Simulation summary

Formula & Space group & System & Functional & Remark & Result & lab value \\
\hline
monoclinic As$_3$SbSeTe$_5$ & Cm, #8 & - & HSE06@PBE & doubtful: the step to a band edge, which was taken from another method's bands, may not hold here & theoretical band gap 0.51 eV & - \\
anatase-type tin dioxide & - & - & rVV10 & - & Hill-averaged shear modulus G$_H$ 45.30 GPa; E$_{VRH}$ 122.8 GPa; C$_{11}$ 271.6 GPa; C$_{12}$ 66.49 GPa; C$_{13}$ 105.4 GPa & SnO2 (P42/mnm): shear modulus = 101.7 GPa, Young's modulus = 230 GPa (typical, dense ceramic) \\
tetragonal CaMnSi & P4/nmm, #129 & +1.5% axial strain in the [001] direction & revPBE & - & net magnetic moment μ 0.72 μ_B/atom & - \\
orthorhombic HfTa$_2$Ge$_6$ & C222, #21 & - & PET-MAD-S 1.6 (machine-learned potential) & - & volume per atom 16.4 Å³ per atom & - \\
monoclinic Ga$_3$Al$_2$AsSb$_4$ & Cm, #8 & biaxially strained by -1% in the (001) plane & MACE-MPA-0+D3(BJ) (machine-learned potential) & - & strain energy E$_s$ 1.498 meV per atom; average in-plane stress (tensile positive) -0.884 GPa & - \\
B1 aluminum nitride & - & - & BLYP & - & incompressibility 224 GPa & bulk modulus = 221 GPa (rock-salt, high-pressure phase, zero-pressure value, energy-dispersive XRD) \\
ReMo$_{3}$S$_{8}$ & Pmm2, No. 25 & +0.5% strain applied along the [001] axis & PBE+D3(BJ) & - & electronic DOS in a window of about ±0.4 eV centered on the Fermi energy 0.241 states/eV per atom; strain energy E$_s$ 0.236 meV per atom; longitudinal stress in uniaxial tension (+) or compression (−) 0.941 GPa & - \\
orthorhombic SnTiO$_3$ & Amm2, #38 & under 10 GPa & PBE & - & volume per atom 12.0 Å³ per atom & - \\
orthorhombic ordered W$_{0.75}$Mo$_{0.25}$S$_2$ & Imm2, #44 & biaxially strained by -2% in the (010) plane & PBE+D3(BJ) & doubtful & conduction-band effective mass 0.48 m_e & - \\
trigonal Hf$_2$SnO$_6$ & P$\bar{3}$m1, #164 & under 10 GPa & PBEsol & - & lattice parameter a 3.490 Å; c 8.798 Å; ρ 10.23 g cm⁻³; average nearest-neighbor distance 2.148 Å; smallest first-neighbour distance of tin 2.153 Å; first-shell Sn bond distance (max.) 2.215 Å & - \\
CsPbCl$_2$Br perovskite & P4/mmm, #123 & -3% axial strain in the [100] direction & SCAN & - & conduction-band effective mass 0.21 m_e & - \\
Dy2Cr3Mn9Ge12 & P2 & - & PBE & - & volume per atom 14.6 Å³ per atom & - \\
triclinic TaVMoO$_8$ & P1, #1 & 80% unlike-species pairs, P1 ordering & PET-OMat-S (machine-learned potential) & - & volume per atom 13.8 Å³ per atom & - \\
ordered W$_{0.5}$Mo$_{0.5}$O$_2$ & - & free-standing 2D crystal & LDA & - & electron affinity (EA) 6.01 eV & - \\
orthorhombic ordered InP$_{0.5}$As$_{0.5}$ & Pmn2$_1$, #31 & +0.5% axial strain in the [100] direction & SevenNet-0+D3(BJ) (machine-learned potential) & - & volume per atom 26.8 Å³ per atom & - \\
triclinic Mg$_2$Cd$_2$ZnHgTe$_6$ & P1, #1 & 75% unlike-species pairs, C2 ordering & r2SCAN & - & theoretical band gap 1.38 eV & - \\